NbTi3O8 [C2/m] (+1.5% biaxial strain in the (001) plane) was studied in revTPSS, where its net magnetic moment μ equals 0.08 μB per atom. cubic CuPdNiSn [F-43m] (lattice parameters set to CuPdNiGa values) was studied in LDA, where its net magnetic moment μ equals 0.00 μB per atom. A nanosheet of CrTaTe4 was studied in HSEsol, where its net magnetic moment μ equals 0.48 μB per atom. As measured, unstrained MnAs (NiAs type, P63/mmc) has a saturation moment per atom of 1.7 μB (extrapolated to 0 K, magnetization). Within LDA, orthorhombic manganese arsenide [Pnma] (-1% (001) biaxial strain) is found to have a net magnetic moment μ of 0.84 μB per atom. Within r²SCAN, cubic VGe3 [Pm-3n] (under uniaxial strain of +1.5% in the [111] direction) is found to have a net magnetic moment μ of 0.48 μB per atom. antifluorite Li6CoO4 was studied in LDA+U, where its net magnetic moment μ equals 0.27 μB per atom. tetragonal Sr2FeTeO6 [I4/m] was studied in HSE06, where its net magnetic moment μ equals 0.41 μB per atom. Within r²SCAN, triclinic Ni3As4O14 [P-1] is found to have a net magnetic moment μ of 0.38 μB per atom. Within PBE+U, monoclinic Li5V2O6 [Cc] is found to have a net magnetic moment μ of 0.00 μB per atom. Ni3SO6 [R3] was studied in r²SCAN (remark: not the ground state), where its net magnetic moment μ equals 0.60 μB per atom. monoclinic Mn3FeP4 [Pm] (under biaxial strain of +1.5% in the (010) plane, other dimensions fixed) was studied in PBE, where its net magnetic moment μ equals 0.58 μB per atom. Within PBE, cubic BaPbFeBiO6 [F-43m] (FM) is found to have a net magnetic moment μ of 0.30 μB per atom.